Computed values

[r2SCAN+rVV10+SOC] TaNb2MoS8 [Cm]: density of states within about 0.4 eV of the Fermi level = 0.531 states/eV per atom